At the HISS level, the V_{O}–Mg_{Hf} pair in monoclinic HfO2 in P21/c (3-fold Hf-coordinated O site, mean distance 2.08 Å, total magnetic moment 0 μB for q = +2 and 1 μB for q = +1) (remark: one charge is never the lowest (negative U); the host also self-traps holes; such values missed their lab check) shows a vertical absorption energy for exciting a valence band electron to the defect at charge +2 of 6.13 eV.
At the HISS level, the Sb_{Si}–C_{Si} pair in diamond cubic Si in Fd-3m (M_tot = 0 μ_B at q = +1, M_tot = 1 μ_B at q = 0) (remark: the pair isn't bound at some charges; such values missed their lab check) shows a vertical photoionization energy for electron emission from charge state 0 of 0.92 eV and a vertical luminescence energy for valence-band hole capture, initial defect charge 0 of 0.51 eV.